Task: estimate the DFT-HSE06 result for hexagonal Sc5C3N [P6_3mc, hexagonal] (+4.5% shear strain between [0001] and [1-100]).
Answer: calculated smallest valence-to-conduction band gap at the same k-point 0.646 eV, energy difference ΔE with respect to the unstrained lattice 5.490 meV/atom and stress in shear 2.422 GPa

Q: What does TASK give for MgAl2GeN4 [I-42m]?
A: The calculated smallest valence-to-conduction band gap at the same k-point is 4.840 eV.

Q: What does DFT-HSE06 give for tetragonal SrCaHf2N4 [P4mm, tetragonal]?
A: The calculated smallest valence-to-conduction band gap at the same k-point is 2.680 eV.

Q: What does GW (G₀W₀@r2SCAN) give for LaScCu2O4 [P-3m1]?
A: The calculated smallest valence-to-conduction band gap at the same k-point is 3.511 eV.